Simulation summary

When Tl4BiCl7 (thallium bismuth chloride) in #12 is calculated with r2SCAN shifted to the HSE06 gap + SOC, the RI at 589 nm (26° from the c axis) is 2.27, the refractive index at 589 nm in a direction 40° from the a axis is 2.36 and the refractive index along the b axis at 589 nm is 2.82. We ran r2SCAN+rVV10 shifted to the HSE06 gap on BaCa2MgTe4 (barium calcium magnesium telluride) in #63 and found that its refractive index n along [100] at λ = 589 nm is 2.61, its refractive index along the b axis at 589 nm is 2.62 and its RI at 589 nm (along c) is 2.60. We ran r2SCAN shifted to the HSE06 gap on WMn2P12 (tungsten manganese phosphide) in #15 and found that its RI at 589 nm (49° from the c axis) is 4.59, its refractive index along the b axis at 589 nm is 4.82 and its refractive index at 589 nm in a direction 23° from the a axis is 4.91. When Bi4Po3S3 in #160 is calculated with r2SCAN+rVV10 shifted to the HSE06 gap, the n⊥c (λ = 589 nm) is 5.71 and the RI at 589 nm (along c) is 5.29. We ran r2SCAN+U shifted to the HSE06 gap on BiNiRhO6 (bismuth nickel rhodium oxide) in #102 and found that its n⊥c (λ = 589 nm) is 2.78 and its RI at 589 nm (along c) is 3.99. When C17H14N4OS in #2 is calculated with r2SCAN+rVV10 shifted to the HSE06 gap, the refractive index at 589 nm in a direction 32° from the a axis is 1.69, the RI at 589 nm (48° from the c axis) is 1.96 and the RI at 589 nm (42° from the c axis) is 2.26. When BaNi2(PO4)2 in R-3 is calculated with r2SCAN+U shifted to the HSE06 gap, the n⊥c (λ = 589 nm) is 1.76 and the RI at 589 nm (along c) is 1.75. We ran r2SCAN shifted to the HSE06 gap on MgCdSi2As4 in #82 and found that its n⊥c (λ = 589 nm) is 3.64 and its RI at 589 nm (along c) is 3.67. When SrMn2As2 in I4/mmm is calculated with r2SCAN shifted to the HSE06 gap, the n⊥c (λ = 589 nm) is 3.61 and the RI at 589 nm (along c) is 4.01. When MgVTeO6 in #163 is calculated with r2SCAN shifted to the HSE06 gap, the n⊥c (λ = 589 nm) is 2.32 and the RI at 589 nm (along c) is 1.93. We ran r2SCAN+U shifted to the HSE06 gap on La2MnSnO6 (lanthanum manganese tin oxide) in #148 and found that its n⊥c (λ = 589 nm) is 2.14 and its RI at 589 nm (along c) is 2.06. We ran r2SCAN shifted to the HSE06 gap on TlPbF3 (thallium lead fluoride) in #161 and found that its n⊥c (λ = 589 nm) is 1.89 and its RI at 589 nm (along c) is 1.97. When Rb4Nd3SmSe8 in R-3m is calculated with r2SCAN+rVV10 shifted to the HSE06 gap, the n⊥c (λ = 589 nm) is 2.50 and the RI at 589 nm (along c) is 2.32. When Sr3NpO6 (strontium neptunium oxide) in #148 is calculated with r2SCAN shifted to the HSE06 gap, the n⊥c (λ = 589 nm) is 1.88 and the RI at 589 nm (along c) is 1.86. We ran r2SCAN+rVV10 shifted to the HSE06 gap on PuHCl6 in #15 and found that its RI at 589 nm (17° from the c axis) is 1.93, its refractive index along the b axis at 589 nm is 2.26 and its refractive index at 589 nm in a direction 12° from the a axis is 2.31. When Cs4PrAc3S8 (cesium praseodymium actinium sulfide) in #166 is calculated with r2SCAN+rVV10 shifted to the HSE06 gap, the n⊥c (λ = 589 nm) is 2.21 and the RI at 589 nm (along c) is 2.13. We ran r2SCAN+rVV10 shifted to the HSE06 gap on C5H4O2S3 in #14 and found that its refractive index (589 nm, nearly ⊥ bc plane) is 2.07, its RI at 589 nm (7° from the c axis) is 2.23 and its refractive index along the b axis at 589 nm is 2.32. When Mg(SH)I in #186 is calculated with r2SCAN+rVV10 shifted to the HSE06 gap, the n⊥c (λ = 589 nm) is 2.08 and the RI at 589 nm (along c) is 2.07. When C12H17NO2S4 in P-1 is calculated with r2SCAN+rVV10 shifted to the HSE06 gap, the refractive index at 589 nm in a direction 51° from the a axis is 1.74, the 589 nm refractive index along an indicatrix axis inclined at 31° to b is 1.85 and the refractive index at 589 nm in a direction 45° from the a axis is 1.92. We ran r2SCAN shifted to the HSE06 gap on Cs2TiW3O12 in R-3m and found that its n⊥c (λ = 589 nm) is 2.30 and its RI at 589 nm (along c) is 2.41. When orthorhombic inverse perovskite Ca3SiO in #62 is calculated with r2SCAN shifted to the HSE06 gap, the refractive index n along [100] at λ = 589 nm is 3.29, the refractive index along the b axis at 589 nm is 3.31 and the RI at 589 nm (along c) is 3.32. We ran r2SCAN+rVV10 shifted to the HSE06 gap on KMnAs (potassium manganese arsenide) in #129 and found that its n⊥c (λ = 589 nm) is 3.41 and its RI at 589 nm (along c) is 2.96. We ran r2SCAN shifted to the HSE06 gap on LaCeO2S in #156 and found that its n⊥c (λ = 589 nm) is 2.21 and its RI at 589 nm (along c) is 2.20. When Cs3PmAc2Se6 (cesium promethium actinium selenide) in #12 is calculated with r2SCAN+rVV10 shifted to the HSE06 gap, the refractive index at 589 nm normal to the ab plane is 2.26, the refractive index along the b axis at 589 nm is 2.36 and the refractive index n along [100] at λ = 589 nm is 2.36. When Tb6IrI10 in P-1 is calculated with r2SCAN+rVV10 shifted to the HSE06 gap, the refractive index at 589 nm in a direction 6° from the a axis is 2.18, the 589 nm refractive index along an indicatrix axis inclined at 16° to b is 2.53 and the index of refraction at 589 nm almost perpendicular to the ab-plane is 2.70. We ran r2SCAN+U shifted to the HSE06 gap on Na2MnF4 (sodium manganese fluoride) in #55 and found that its refractive index n along [100] at λ = 589 nm is 1.41, its refractive index along the b axis at 589 nm is 1.41 and its RI at 589 nm (along c) is 1.42. When VHSeS in R3m is calculated with r2SCAN+rVV10 shifted to the HSE06 gap, the n⊥c (λ = 589 nm) is 4.45 and the RI at 589 nm (along c) is 3.56. We ran r2SCAN shifted to the HSE06 gap on Be2SnGeP4 in I-4 and found that its n⊥c (λ = 589 nm) is 3.42 and its RI at 589 nm (along c) is 3.31. When Li2Mg3MnO6 in C2/m is calculated with r2SCAN+U shifted to the HSE06 gap, the refractive index along the b axis at 589 nm is 2.02, the refractive index at 589 nm normal to the bc plane is 2.04 and the RI at 589 nm (along c) is 2.10. When Ho4O4(BO3)Cl in P21/c is calculated with r2SCAN shifted to the HSE06 gap, the refractive index at 589 nm in a direction 8° from the a axis is 1.86, the refractive index along the b axis at 589 nm is 1.91 and the index of refraction at 589 nm almost perpendicular to the ab-plane is 1.91. When GdYI6 (gadolinium yttrium iodide) in #5 is calculated with r2SCAN+rVV10 shifted to the HSE06 gap, the refractive index at 589 nm normal to the ab plane is 2.12, the refractive index n along [100] at λ = 589 nm is 2.16 and the refractive index along the b axis at 589 nm is 2.16. When Cs2Ba2US6 (cesium barium uranium sulfide) in #12 is calculated with r2SCAN+rVV10 shifted to the HSE06 gap, the index of refraction at 589 nm almost perpendicular to the ab-plane is 2.15, the refractive index at 589 nm in a direction 6° from the a axis is 2.26 and the refractive index along the b axis at 589 nm is 2.28.